Relaxed structures from a DFT study of an adatom of Ca on free-standing monolayer 2H-WSe2

They can include metastable forms and reference structures, such as a clean host or a free molecule. Learned potentials proposed many of the starting structures, and made any amorphous part.

A slab (CaSe72W36, charge +2), relaxed in rev-vdW-DF2:
109
Lattice="19.8263 0 0 -9.9132 17.1701 0 0 0 19" pbc="T T F"
Se 6.607 1.912 6.83
Se 9.913 1.911 6.818
Se 13.219 1.912 6.83
Se -1.656 4.759 6.844
Se 1.657 4.759 6.844
Se 4.959 4.766 6.83
Se 8.262 4.77 6.817
Se 11.564 4.77 6.817
Se 14.867 4.766 6.83
Se -3.307 7.627 6.821
Se 0 7.621 6.826
Se 3.307 7.627 6.821
Se 6.612 7.629 6.818
Se 9.913 7.63 6.817
Se 13.214 7.629 6.818
Se -4.962 10.492 6.821
Se -1.655 10.491 6.816
Se 1.655 10.492 6.816
Se 4.962 10.492 6.821
Se 8.265 10.492 6.83
Se 11.561 10.492 6.83
Se -6.62 13.356 6.844
Se -3.313 13.36 6.826
Se 0 13.357 6.816
Se 3.313 13.36 6.826
Se 6.62 13.356 6.844
Se -4.964 16.225 6.844
Se -1.654 16.221 6.821
Se 1.654 16.221 6.821
Se 4.964 16.225 6.844
Se 0 1.899 6.898
Se 3.307 1.909 6.852
Se 16.519 1.909 6.852
Se 9.913 13.351 6.852
Se -8.269 16.221 6.898
Se 8.269 16.221 6.898
W 3.327 0.019 8.549
W 6.617 0.005 8.514
W 9.913 0.004 8.502
W 13.209 0.005 8.514
W 16.5 0.019 8.549
W 1.68 2.871 8.549
W 4.966 2.867 8.526
W 8.265 2.866 8.505
W 11.561 2.866 8.505
W 14.86 2.867 8.526
W 18.147 2.871 8.549
W 0 5.719 8.521
W 3.313 5.728 8.514
W 6.615 5.725 8.505
W 9.913 5.723 8.5
W 13.211 5.725 8.505
W 16.513 5.728 8.515
W -1.655 8.584 8.502
W 1.655 8.584 8.502
W 4.96 8.583 8.502
W 8.263 8.579 8.505
W 11.564 8.579 8.505
W 14.866 8.583 8.502
W -3.307 11.445 8.502
W 0 11.447 8.497
W 3.307 11.445 8.502
W 6.609 11.437 8.515
W 9.913 11.435 8.526
W 13.217 11.437 8.514
W -4.961 14.311 8.521
W -1.652 14.311 8.502
W 1.652 14.311 8.502
W 4.961 14.311 8.521
W 8.266 14.28 8.549
W 11.56 14.28 8.549
W 0 0 8.588
Se 3.337 1.926 10.231
Se 6.629 1.913 10.198
Se 9.913 1.91 10.187
Se 13.197 1.913 10.198
Se 16.49 1.926 10.231
Se 0 1.978 10.228
Se -1.667 4.802 10.21
Se 1.667 4.802 10.21
Se 4.971 4.785 10.198
Se 8.267 4.773 10.187
Se 11.56 4.773 10.187
Se 14.855 4.785 10.198
Se -3.308 7.642 10.188
Se 0 7.642 10.188
Se 3.308 7.642 10.188
Se 6.611 7.63 10.187
Se 9.913 7.625 10.187
Se 13.216 7.63 10.187
Se -4.95 10.484 10.188
Se -1.65 10.494 10.181
Se 1.65 10.494 10.181
Se 4.95 10.484 10.188
Se 8.255 10.472 10.198
Se 11.571 10.472 10.198
Se -6.588 13.325 10.21
Se -3.295 13.349 10.188
Se 3.295 13.349 10.188
Se 6.588 13.325 10.21
Se 9.913 13.317 10.231
Se 0 13.352 10.181
Se -8.201 16.181 10.227
Se -4.921 16.213 10.21
Se -1.641 16.215 10.188
Se 1.641 16.215 10.188
Se 4.921 16.213 10.21
Se 8.201 16.181 10.227
Ca 0.003 -0.002 12.184

A slab (CaSe72W36, charge +1, net moment 1 μB), relaxed in rev-vdW-DF2:
109
Lattice="19.8263 0 0 -9.9132 17.1701 0 0 0 19" pbc="T T F"
Se 6.608 1.91 6.739
Se 9.913 1.909 6.73
Se 13.218 1.91 6.739
Se 4.958 4.767 6.738
Se 8.261 4.769 6.729
Se 11.564 4.769 6.729
Se 14.867 4.767 6.738
Se -3.306 7.628 6.734
Se 0 7.622 6.739
Se 3.305 7.628 6.734
Se 6.61 7.63 6.73
Se 9.913 7.63 6.729
Se 13.216 7.63 6.73
Se -4.96 10.493 6.734
Se -1.654 10.492 6.732
Se 1.653 10.492 6.732
Se 4.96 10.493 6.734
Se 8.264 10.492 6.738
Se 11.562 10.492 6.738
Se -3.312 13.359 6.739
Se 0 13.356 6.732
Se 3.312 13.359 6.739
Se -1.655 16.218 6.734
Se 1.654 16.218 6.734
Se 0 1.89 6.793
Se 3.305 1.908 6.756
Se 16.521 1.908 6.755
Se -1.655 4.757 6.753
Se 1.654 4.757 6.753
Se -6.62 13.358 6.753
Se 6.62 13.358 6.752
Se 9.913 13.353 6.755
Se -8.276 16.224 6.793
Se -4.966 16.224 6.753
Se 4.965 16.224 6.753
Se 8.275 16.224 6.793
W 3.316 0.017 8.449
W 6.614 0.004 8.423
W 9.913 0.002 8.414
W 13.211 0.004 8.423
W 16.51 0.017 8.448
W 1.672 2.863 8.448
W 4.965 2.866 8.428
W 8.264 2.865 8.415
W 11.562 2.864 8.415
W 14.861 2.866 8.428
W 18.153 2.862 8.448
W 0 5.718 8.43
W 3.311 5.726 8.423
W 6.613 5.724 8.415
W 9.913 5.723 8.411
W 13.213 5.724 8.415
W 16.515 5.726 8.423
W -1.654 8.583 8.415
W 1.653 8.584 8.415
W 4.959 8.583 8.414
W 8.262 8.58 8.414
W 11.564 8.58 8.415
W 14.867 8.583 8.414
W -3.306 11.445 8.416
W 0 11.446 8.412
W 3.306 11.446 8.415
W 6.61 11.439 8.423
W 9.913 11.437 8.428
W 13.216 11.439 8.423
W -4.961 14.31 8.43
W -1.653 14.31 8.416
W 1.652 14.31 8.416
W 4.96 14.31 8.43
W 8.27 14.289 8.448
W 11.556 14.289 8.449
W 0 0 8.496
Se 3.331 1.923 10.135
Se 6.623 1.913 10.105
Se 9.913 1.909 10.097
Se 13.203 1.913 10.105
Se 16.495 1.923 10.135
Se 0 1.964 10.144
Se -1.664 4.79 10.115
Se 1.664 4.79 10.115
Se 4.968 4.779 10.104
Se 8.265 4.772 10.096
Se 11.561 4.771 10.096
Se 14.858 4.779 10.105
Se -3.308 7.637 10.099
Se 0 7.637 10.1
Se 3.308 7.637 10.099
Se 6.61 7.63 10.097
Se 9.913 7.626 10.096
Se 13.216 7.63 10.097
Se -4.953 10.486 10.099
Se -1.651 10.493 10.095
Se 1.651 10.493 10.095
Se 4.953 10.486 10.099
Se 8.258 10.477 10.104
Se 11.567 10.477 10.105
Se -6.597 13.334 10.115
Se 6.596 13.333 10.115
Se 9.913 13.323 10.135
Se -3.299 13.351 10.1
Se 0 13.353 10.095
Se 3.299 13.351 10.1
Se -8.213 16.188 10.143
Se -4.933 16.215 10.115
Se -1.646 16.216 10.099
Se 1.645 16.215 10.099
Se 4.932 16.215 10.115
Se 8.212 16.188 10.143
Ca 9.912 17.168 12.271

A slab (CaSe72W36), relaxed in r2SCAN+rVV10:
109
Lattice="19.7951 0 0 -9.8975 17.143 0 0 0 19" pbc="T T F"
Se 3.299 1.904 6.736
Se 6.597 1.909 6.726
Se 9.897 1.904 6.716
Se 13.198 1.909 6.726
Se 16.496 1.904 6.736
Se -1.65 4.743 6.744
Se 1.65 4.743 6.744
Se 4.952 4.758 6.726
Se 8.249 4.762 6.716
Se 11.546 4.762 6.716
Se 14.843 4.758 6.726
Se -3.299 7.616 6.723
Se 0 7.61 6.725
Se 3.299 7.616 6.723
Se 6.598 7.619 6.716
Se 9.897 7.618 6.716
Se 13.196 7.619 6.716
Se -4.951 10.478 6.723
Se -1.651 10.475 6.722
Se 1.651 10.475 6.722
Se 4.951 10.478 6.723
Se 8.252 10.475 6.726
Se 11.542 10.475 6.726
Se -6.614 13.342 6.744
Se -3.307 13.338 6.725
Se 0 13.334 6.722
Se 3.307 13.338 6.725
Se 6.615 13.342 6.745
Se 9.897 13.333 6.736
Se -4.965 16.199 6.744
Se -1.652 16.191 6.723
Se 1.652 16.191 6.723
Se 4.965 16.199 6.745
Se 0 1.876 6.772
Se -8.272 16.204 6.773
Se 8.272 16.204 6.771
W 3.296 0.023 8.417
W 6.604 0.005 8.393
W 9.897 0.003 8.385
W 13.191 0.006 8.393
W 16.5 0.022 8.417
W 1.669 2.842 8.417
W 18.126 2.843 8.417
W 4.953 2.859 8.396
W 8.254 2.86 8.385
W 11.541 2.86 8.385
W 14.842 2.859 8.396
W 0 5.711 8.402
W 3.307 5.715 8.393
W 6.604 5.718 8.385
W 9.897 5.714 8.382
W 13.19 5.718 8.385
W 16.488 5.715 8.393
W -1.648 8.57 8.388
W 1.648 8.57 8.388
W 4.952 8.569 8.385
W 8.247 8.564 8.385
W 11.547 8.564 8.385
W 14.843 8.569 8.385
W -3.299 11.43 8.388
W 0 11.428 8.386
W 3.299 11.43 8.388
W 6.601 11.42 8.393
W 9.897 11.423 8.396
W 13.194 11.421 8.393
W -4.951 14.287 8.402
W -1.652 14.285 8.388
W 1.652 14.284 8.388
W 4.951 14.287 8.402
W 8.27 14.277 8.417
W 11.525 14.276 8.418
W 19.794 -0.001 8.474
Se 9.897 7.614 10.05
Se 3.324 1.919 10.099
Se 6.61 1.912 10.056
Se 9.897 1.906 10.054
Se 13.185 1.912 10.057
Se 16.472 1.918 10.099
Se 0 1.952 10.116
Se -1.659 4.775 10.065
Se 1.659 4.774 10.065
Se 4.961 4.768 10.056
Se 8.252 4.764 10.05
Se 11.543 4.764 10.05
Se 14.834 4.768 10.056
Se -3.302 7.622 10.053
Se 0 7.623 10.058
Se 3.302 7.622 10.053
Se 6.6 7.618 10.054
Se 13.195 7.618 10.054
Se -4.947 10.472 10.053
Se -1.649 10.476 10.052
Se 1.649 10.476 10.052
Se 4.947 10.472 10.053
Se 8.249 10.462 10.057
Se 11.546 10.462 10.056
Se -6.592 13.318 10.066
Se -3.296 13.331 10.058
Se 0 13.332 10.052
Se 3.296 13.331 10.058
Se 6.592 13.318 10.065
Se 9.897 13.305 10.099
Se -8.207 16.166 10.116
Se -4.933 16.192 10.065
Se -1.645 16.19 10.053
Se 1.645 16.19 10.053
Se 4.933 16.192 10.065
Se 8.207 16.167 10.117
Ca -0.001 0.001 12.284

A slab (CaSe72W36), relaxed in rev-vdW-DF2:
109
Lattice="19.8263 0 0 -9.9132 17.1701 0 0 0 19" pbc="T T F"
Se 0 1.878 6.723
Se 3.301 1.906 6.699
Se 6.607 1.911 6.682
Se 9.913 1.908 6.675
Se 13.218 1.911 6.682
Se 16.524 1.906 6.699
Se -1.653 4.751 6.701
Se 1.652 4.751 6.701
Se 4.959 4.766 6.682
Se 8.261 4.769 6.675
Se 11.564 4.769 6.675
Se 14.867 4.766 6.682
Se -3.305 7.627 6.681
Se -0.001 7.621 6.684
Se 3.304 7.627 6.681
Se 6.609 7.631 6.675
Se 9.913 7.63 6.675
Se 13.217 7.631 6.675
Se -4.96 10.494 6.681
Se -1.654 10.492 6.681
Se 1.653 10.492 6.681
Se 4.959 10.494 6.681
Se 8.264 10.492 6.682
Se 11.561 10.492 6.682
Se -6.625 13.363 6.701
Se -3.313 13.359 6.684
Se -0.001 13.356 6.681
Se 3.312 13.359 6.684
Se 6.624 13.363 6.701
Se 9.913 13.357 6.698
Se -8.287 16.231 6.724
Se -4.973 16.225 6.701
Se -1.656 16.218 6.682
Se 1.655 16.218 6.682
Se 4.972 16.225 6.701
Se 8.286 16.231 6.724
W -0.001 0 8.445
W 3.297 0.014 8.391
W 6.613 0.007 8.367
W 9.913 0.003 8.36
W 13.213 0.007 8.367
W 16.528 0.013 8.391
W 1.66 2.848 8.39
W 18.165 2.848 8.39
W 4.964 2.866 8.368
W 8.265 2.864 8.359
W 11.561 2.864 8.359
W 14.861 2.866 8.368
W -0.001 5.718 8.375
W 3.312 5.723 8.367
W 6.613 5.725 8.359
W 9.913 5.723 8.356
W 13.213 5.725 8.359
W 16.513 5.723 8.367
W -1.652 8.583 8.362
W 1.651 8.583 8.362
W 4.959 8.583 8.36
W 8.261 8.58 8.359
W 11.565 8.58 8.359
W 14.866 8.583 8.36
W -3.306 11.448 8.363
W -0.001 11.447 8.36
W 3.305 11.448 8.362
W 6.612 11.439 8.367
W 9.913 11.437 8.368
W 13.213 11.439 8.367
W -4.961 14.31 8.376
W -1.655 14.308 8.363
W 1.654 14.308 8.363
W 4.96 14.31 8.375
W 8.276 14.307 8.39
W 11.549 14.307 8.39
Se 6.618 1.915 10.048
Se 9.913 1.91 10.044
Se 13.207 1.915 10.048
Se 4.967 4.774 10.048
Se 8.264 4.771 10.04
Se 11.561 4.771 10.04
Se 14.858 4.774 10.048
Se -3.308 7.634 10.043
Se 0 7.633 10.048
Se 3.307 7.634 10.043
Se 6.61 7.63 10.044
Se 9.913 7.626 10.04
Se 13.215 7.629 10.044
Se -4.956 10.488 10.043
Se -1.652 10.493 10.042
Se 1.651 10.493 10.042
Se 4.955 10.489 10.043
Se 8.262 10.48 10.048
Se 11.563 10.48 10.048
Se -3.303 13.353 10.048
Se -0.001 13.354 10.042
Se 3.302 13.353 10.048
Se -1.649 16.217 10.044
Se 1.648 16.217 10.043
Se -0.001 1.95 10.11
Se 3.325 1.92 10.083
Se 16.5 1.92 10.082
Se -1.662 4.782 10.056
Se 1.661 4.782 10.056
Se -6.603 13.34 10.057
Se 6.602 13.34 10.056
Se 9.913 13.329 10.082
Se -8.225 16.194 10.11
Se -4.942 16.218 10.057
Se 4.941 16.218 10.057
Se 8.224 16.195 10.11
Ca 0 0 12.325

A slab (CaSe72W36, charge -1, net moment 1 μB), relaxed in rev-vdW-DF2:
109
Lattice="19.8263 0 0 -9.9132 17.1701 0 0 0 19" pbc="T T F"
Se 0 1.886 6.729
Se 3.305 1.904 6.675
Se 6.603 1.913 6.686
Se 9.913 1.91 6.685
Se 13.223 1.913 6.686
Se 16.521 1.904 6.674
Se -1.658 4.751 6.698
Se 1.659 4.751 6.698
Se 4.958 4.767 6.685
Se 8.262 4.774 6.676
Se 11.564 4.774 6.676
Se 14.868 4.767 6.685
Se -3.306 7.629 6.682
Se 0 7.62 6.696
Se 3.306 7.629 6.682
Se 6.609 7.631 6.674
Se 9.913 7.631 6.678
Se 13.217 7.631 6.674
Se -4.959 10.497 6.684
Se -1.653 10.496 6.682
Se 1.653 10.496 6.682
Se 4.959 10.497 6.684
Se 8.261 10.492 6.683
Se 11.566 10.492 6.683
Se -6.621 13.363 6.699
Se -3.311 13.36 6.683
Se 0 13.356 6.684
Se 3.311 13.36 6.683
Se 6.621 13.363 6.698
Se 9.913 13.363 6.709
Se -8.284 16.236 6.717
Se -4.972 16.228 6.701
Se -1.658 16.217 6.683
Se 1.658 16.217 6.683
Se 4.972 16.228 6.701
Se 8.283 16.236 6.717
W 3.292 0.032 8.388
W 6.612 0.007 8.368
W 13.214 0.007 8.368
W 16.534 0.033 8.387
W 1.692 2.846 8.385
W 18.134 2.845 8.385
W 4.945 2.858 8.37
W 8.26 2.873 8.362
W 11.566 2.873 8.362
W 14.881 2.859 8.369
W 0 5.702 8.375
W 3.312 5.725 8.367
W 6.617 5.729 8.362
W 9.913 5.724 8.36
W 13.21 5.729 8.362
W 16.514 5.725 8.367
W -1.657 8.591 8.365
W 1.658 8.591 8.365
W 4.963 8.582 8.362
W 8.255 8.582 8.362
W 11.571 8.582 8.362
W 14.864 8.582 8.362
W 0 11.447 8.364
W 6.612 11.442 8.369
W 9.913 11.431 8.369
W 13.214 11.442 8.369
W -3.302 11.453 8.366
W 3.302 11.452 8.366
W -8.263 14.319 8.389
W -4.958 14.308 8.376
W -1.659 14.309 8.366
W 1.658 14.309 8.365
W 4.958 14.307 8.376
W 8.263 14.319 8.389
W 0 17.166 8.363
W 9.913 17.166 8.44
Se 6.611 1.916 10.048
Se 9.913 1.912 10.04
Se 13.215 1.916 10.047
Se 4.965 4.775 10.049
Se 8.265 4.775 10.046
Se 11.562 4.775 10.046
Se 14.862 4.775 10.049
Se -3.309 7.633 10.047
Se 0 7.629 10.04
Se 3.309 7.633 10.047
Se 9.913 7.628 10.044
Se -4.956 10.492 10.046
Se -1.652 10.497 10.048
Se 1.652 10.497 10.048
Se 4.956 10.492 10.046
Se 8.259 10.483 10.05
Se 0 13.354 10.046
Se -1.652 16.217 10.047
Se 1.652 16.217 10.046
Se 0 1.95 10.105
Se 3.321 1.916 10.102
Se 16.505 1.916 10.102
Se -1.667 4.774 10.055
Se 1.667 4.774 10.056
Se 6.611 7.63 10.051
Se 13.216 7.63 10.05
Se 11.567 10.483 10.05
Se -6.601 13.343 10.061
Se 6.601 13.343 10.061
Se 9.913 13.338 10.069
Se -3.303 13.355 10.055
Se 3.303 13.355 10.054
Se -8.225 16.206 10.11
Se -4.946 16.223 10.056
Se 4.946 16.223 10.056
Se 8.224 16.206 10.109
Ca -0.001 0.05 12.326

A slab (CaSe72W36, charge -2), relaxed in rev-vdW-DF2:
109
Lattice="19.8263 0 0 -9.9132 17.1701 0 0 0 19" pbc="T T F"
Se 8.261 16.192 6.622
Se 3.304 1.917 6.829
Se 6.609 1.904 6.82
Se 9.913 1.904 6.82
Se 13.218 1.917 6.829
Se 1.643 4.766 6.819
Se 4.955 4.772 6.823
Se 8.261 4.768 6.814
Se 11.567 4.772 6.823
Se 14.88 4.766 6.819
Se -3.303 7.606 6.843
Se -0.002 7.606 6.843
Se 3.306 7.626 6.826
Se 6.609 7.632 6.815
Se 9.913 7.633 6.814
Se 13.216 7.626 6.826
Se -4.957 10.489 6.824
Se -1.652 10.479 6.824
Se 1.653 10.489 6.824
Se 4.957 10.498 6.814
Se 8.261 10.486 6.809
Se 11.565 10.498 6.814
Se -3.307 13.35 6.823
Se 0.003 13.35 6.823
Se -6.623 13.362 6.817
Se 3.318 13.362 6.817
Se 6.639 13.366 6.842
Se 9.883 13.366 6.842
Se -4.965 16.212 6.817
Se -1.652 16.212 6.821
Se 1.661 16.212 6.817
Se -0.008 1.879 6.887
Se 16.53 1.879 6.886
Se -1.652 4.719 6.859
Se -8.301 16.245 6.864
Se 4.996 16.245 6.863
W 3.333 0.025 8.512
W 13.19 0.025 8.511
W 1.695 2.899 8.522
W 4.965 2.864 8.503
W 8.261 2.863 8.497
W 11.558 2.864 8.503
W 14.828 2.899 8.522
W 0.009 5.695 8.528
W 3.295 5.718 8.507
W 6.615 5.727 8.497
W 9.907 5.727 8.497
W 13.227 5.718 8.507
W 16.513 5.694 8.528
W -1.652 8.578 8.515
W 1.659 8.583 8.506
W 4.961 8.591 8.499
W 8.261 8.585 8.496
W 11.561 8.591 8.498
W 14.864 8.583 8.506
W -3.301 11.44 8.503
W -0.003 11.44 8.503
W 6.619 11.42 8.499
W 9.903 11.42 8.499
W -6.612 11.452 8.5
W 3.308 11.452 8.5
W -4.965 14.305 8.502
W -1.652 14.305 8.5
W 1.661 14.305 8.501
W 4.964 14.3 8.503
W 11.558 14.3 8.503
W 8.261 14.459 8.51
W 6.816 17.056 8.518
W 9.707 17.057 8.518
W -3.308 17.16 8.501
W 0.004 17.16 8.501
W 18.174 2.85 8.573
Se 0.051 1.845 10.206
Se 16.471 1.845 10.205
Se 3.331 1.915 10.198
Se 6.615 1.905 10.18
Se 9.907 1.905 10.18
Se 13.192 1.915 10.197
Se -1.652 4.781 10.244
Se 1.667 4.775 10.231
Se 4.967 4.774 10.183
Se 8.261 4.77 10.18
Se 11.555 4.774 10.182
Se 14.855 4.775 10.231
Se -3.312 7.632 10.192
Se 0.008 7.632 10.192
Se 3.315 7.632 10.182
Se 6.612 7.633 10.179
Se 9.91 7.633 10.179
Se 13.208 7.632 10.182
Se -4.961 10.494 10.181
Se -1.652 10.491 10.189
Se 1.657 10.494 10.181
Se 4.959 10.497 10.185
Se 8.261 10.483 10.186
Se 11.564 10.497 10.185
Se -6.621 13.358 10.185
Se -3.306 13.351 10.18
Se 0.002 13.351 10.18
Se 3.317 13.358 10.185
Se 6.632 13.357 10.171
Se 9.89 13.357 10.171
Se -8.29 16.226 10.158
Se -4.956 16.208 10.192
Se -1.652 16.212 10.18
Se 1.652 16.208 10.192
Se 4.985 16.226 10.158
Se 8.261 16.197 10.431
Ca 18.174 2.688 12.378
